Computed values

Within r²SCAN+rVV10, pyridine adsorbed on hydroxylated anatase TiO2(001), with 4.7 terminal OH per nm² (molecular adsorption, coverage 0.78 nm⁻²) (remark: the real surface's reconstruction is left out) is found to have a shortest adsorbate–surface N–Ti distance of 2.35 Å.